{"compound": "LaV6Sn6", "space_group": "P6/mmm", "method": "hybrid DFT (HSE06)", "density of states within about 0.4 eV of the Fermi level [states/eV per atom]": 0.384}
{"compound": "niobium vanadium fluoride (NbVF6)", "space_group": "Fm-3m", "method": "DFT (LDA)", "remark": "not the ground state", "density of states within about 0.4 eV of the Fermi level [states/eV per atom]": 0.635, "spin polarisation near the Fermi level [%]": -47.75, "largest spin moment on one atom [μB]": 2.373}
{"compound": "Ba-Ni-Zn compound BaNi3Zn2", "space_group": "P6/mmm", "method": "DFT (LDA)", "density of states within about 0.4 eV of the Fermi level [states/eV per atom]": 0.526}
{"compound": "Mg-Sc-Rh compound Mg3Sc3Rh2", "space_group": "P-62m", "system": "Lu_Sc defect, 1 in 9", "method": "BEEF-vdW", "density of states within about 0.4 eV of the Fermi level [states/eV per atom]": 0.771}
{"compound": "Y-Pd-In compound Y3Pd2In3", "space_group": "P31m", "system": "Y_In^{0} defect, 24-atom cell", "method": "HSEsol", "density of states within about 0.4 eV of the Fermi level [states/eV per atom]": 0.474}
{"compound": "Sn5Ge5Si2", "space_group": "Pm", "method": "DFT (r2SCAN)", "density of states within about 0.4 eV of the Fermi level [states/eV per atom]": 0.048}
{"compound": "Sc-Ti-Co-Ni compound ScTi3Co4Ni4", "space_group": "Cm", "method": "DFT (r2SCAN)", "remark": "doubtful", "density of states within about 0.4 eV of the Fermi level [states/eV per atom]": 0.994, "spin polarisation near the Fermi level [%]": -33.45, "largest spin moment on one atom [μB]": 1.484}
{"compound": "Hf-Ti-Pt compound Hf2TiPt9", "space_group": "P4/mmm", "system": "Pt_Hf^{0} defect, 48-atom cell", "method": "DFT (PBEsol)", "density of states within about 0.4 eV of the Fermi level [states/eV per atom]": 0.424}
{"compound": "La-Zn-Al compound La2Zn3Al6", "space_group": "P-62m", "method": "DFT (PBEsol)", "density of states within about 0.4 eV of the Fermi level [states/eV per atom]": 0.324, "shear modulus (Hill average) [GPa]": 61.97, "Young's modulus (Hill average) [GPa]": 147.2, "elastic constant C11 [GPa]": 170.7, "elastic constant C12 [GPa]": 38.99, "elastic constant C13 [GPa]": 34.18}
{"compound": "zirconium niobium aluminum carbide (ZrNb3Al2C2)", "space_group": "P3m1", "system": "N_C defect (next to 3 Nb and 3 Zr), 1 in 8", "method": "mTASK", "density of states within about 0.4 eV of the Fermi level [states/eV per atom]": 0.321}
{"compound": "L12 CoPt3", "system": "Fe_Co defect, 1 in 8", "method": "DFT (r2SCAN)", "density of states within about 0.4 eV of the Fermi level [states/eV per atom]": 0.781, "spin polarisation near the Fermi level [%]": -17.72, "net spin moment of the cell [μB]": 24.81, "largest spin moment on one atom [μB]": 3.541}
{"compound": "platinum antimonide (Pt8Sb)", "space_group": "I4/mmm", "system": "V_Pt^{0} defect (next to 11 Pt and 1 Sb), 27-atom cell", "method": "r2SCAN+rVV10+SOC", "density of states within about 0.4 eV of the Fermi level [states/eV per atom]": 0.914}
{"compound": "MnFeCo4Pd2Ni8", "space_group": "Fmmm", "method": "r2SCAN-L", "density of states within about 0.4 eV of the Fermi level [states/eV per atom]": 1.007, "spin polarisation near the Fermi level [%]": -56.46, "largest spin moment on one atom [μB]": 3.212}
{"compound": "ordered Ge0.75Si0.25", "space_group": "R-3", "system": "Ge_i^{0} defect, 64-atom cell", "method": "DFT (PBEsol)", "remark": "doubtful: the cell, or its vacuum, may be too small for this result", "density of states within about 0.4 eV of the Fermi level [states/eV per atom]": 0.275}
{"compound": "Au-Cu-Zn compound AuCu4Zn4", "space_group": "I4/mmm", "system": "In_Zn defect, 1 in 12", "method": "r2SCAN+SOC", "density of states within about 0.4 eV of the Fermi level [states/eV per atom]": 0.264}
{"compound": "AlFe9Si6", "space_group": "P1", "system": "middle pair", "method": "hybrid DFT (HSE06)", "density of states within about 0.4 eV of the Fermi level [states/eV per atom]": 0.232, "spin polarisation near the Fermi level [%]": -21.20, "largest spin moment on one atom [μB]": 2.643}
{"compound": "Hf3Ti2C2N3", "space_group": "Imm2", "method": "DFT (r2SCAN)", "density of states within about 0.4 eV of the Fermi level [states/eV per atom]": 0.296}
{"compound": "ordered Hf0.5Ti0.5Ag", "space_group": "P4mm", "system": "Mo_Hf defect, 1 in 8", "method": "DFT (PBEsol)", "density of states within about 0.4 eV of the Fermi level [states/eV per atom]": 0.618}
{"compound": "CaZn4Al2", "space_group": "I4/mmm", "method": "HSE03", "density of states within about 0.4 eV of the Fermi level [states/eV per atom]": 0.354}
{"compound": "Zr-Fe-Co compound Zr4FeCo", "space_group": "I422", "system": "V_Zr^{0} defect, 24-atom cell", "method": "r2SCAN+rVV10", "density of states within about 0.4 eV of the Fermi level [states/eV per atom]": 0.992}
{"compound": "Bi2Te3-type In2Te3", "method": "HSE06+D3(BJ)", "density of states within about 0.4 eV of the Fermi level [states/eV per atom]": 0.192}
{"compound": "delafossite YbAgO2", "method": "HSE03", "density of states within about 0.4 eV of the Fermi level [states/eV per atom]": 0.689}
{"compound": "Y-Ir-In compound Y2IrIn", "space_group": "P4/mmm", "method": "DFT (PBEsol)", "density of states within about 0.4 eV of the Fermi level [states/eV per atom]": 0.584}
{"compound": "Y8Ge3PS4", "space_group": "R-3m", "system": "neutral S vacancy (site 1 of 2), 32-atom cell", "method": "DFT (r2SCAN)", "density of states within about 0.4 eV of the Fermi level [states/eV per atom]": 0.248}
{"compound": "MoSi2C3", "space_group": "P63mc", "system": "N substituting for C (next to 3 Mo and 1 Si), 1 in 24", "method": "DFT (r2SCAN)", "density of states within about 0.4 eV of the Fermi level [states/eV per atom]": 0.313}
{"compound": "Hf6CN5", "space_group": "C2/m", "method": "DFT (PBEsol)", "density of states within about 0.4 eV of the Fermi level [states/eV per atom]": 0.266}
{"compound": "Y-Ir-Ni-Al compound Y3IrNi2Al3", "space_group": "P31m", "system": "V_Al^{0} defect, 27-atom cell", "method": "DFT (PBEsol)", "density of states within about 0.4 eV of the Fermi level [states/eV per atom]": 0.749}
{"compound": "corundum-type V2O3", "space_group": "R-3c", "system": "Fe substituting for V, 1 in 16", "method": "DFT (PBEsol)", "remark": "doubtful", "density of states within about 0.4 eV of the Fermi level [states/eV per atom]": 0.519, "spin polarisation near the Fermi level [%]": 31.33, "net spin moment of the cell [μB]": 12.97, "largest spin moment on one atom [μB]": 2.942}
{"compound": "Hf-Rh-Zn compound HfRh2Zn", "space_group": "P4/mmm", "system": "Zn_Rh^{0} defect, 32-atom cell", "method": "DFT (PBEsol)", "density of states within about 0.4 eV of the Fermi level [states/eV per atom]": 0.369}
{"compound": "Ca-Mg-Y compound CaMg6Y2", "space_group": "P-31m", "method": "DFT (PBEsol)", "density of states within about 0.4 eV of the Fermi level [states/eV per atom]": 0.832}
{"compound": "ordered Hf0.75Zr0.25Ru", "space_group": "Pmmm", "method": "HISS", "density of states within about 0.4 eV of the Fermi level [states/eV per atom]": 0.122}
{"compound": "hafnium zirconium nitride (Hf2ZrN2)", "space_group": "R3m", "method": "vdW-DF2", "density of states within about 0.4 eV of the Fermi level [states/eV per atom]": 0.624}